Computed values

Formula & Space group & Case & Theory & Remark & Result \\
\hline
MoPt4 & No. 87 & +2.4% biaxial strain parallel to (001) & PET-MAD-S 1.6 (machine-learned potential) & - & energy relative to the unstrained cell 15.88 meV/atom; mean in-plane stress, positive in tension 6.817 GPa \\
BaMnOsO6 & P312 & -4.5% biaxial strain in the (0001) plane, other dimensions held & DFT (PBEsol) & doubtful & energy relative to the unstrained cell 63.43 meV/atom; mean in-plane stress, positive in tension -16.73 GPa \\
SiBi4Te7 & No. 164 & +1.5% biaxial strain in (0001), no Poisson relaxation & r2SCAN+rVV10 & - & energy relative to the unstrained cell 4.107 meV/atom; mean in-plane stress, positive in tension 1.299 GPa \\
Pb2SeS & No. 123 & +3% shear deformation between [001] and [110] & DFT-LDA & - & energy relative to the unstrained cell 1.527 meV/atom; shear stress 0.631 GPa \\
diarsenic trisulfide & No. 2 & under uniaxial strain of +0.5% in the [010] direction & PET-MAD-S 1.6+D3(BJ) (machine-learned potential) & - & energy relative to the unstrained cell 0.073 meV/atom; uniaxial stress, positive in tension 0.122 GPa \\
HfPdSb & No. 189 & +0.5% biaxial strain parallel to (0001) & CHGNet 0.3.0 (machine-learned potential) & - & energy relative to the unstrained cell 0.187 meV/atom; mean in-plane stress, positive in tension 0.239 GPa \\
CdHg3Mg4S2Se6 & No. 8 & under uniaxial strain of +2% in the [010] direction & DFT (PBEsol) & - & energy relative to the unstrained cell 1.313 meV/atom; uniaxial stress, positive in tension 0.802 GPa \\
WNi2Si3 & No. 26 & +1.5% biaxial strain in (100), no Poisson relaxation & PET-OMAD-S (machine-learned potential) & - & energy relative to the unstrained cell 6.475 meV/atom; mean in-plane stress, positive in tension 5.318 GPa \\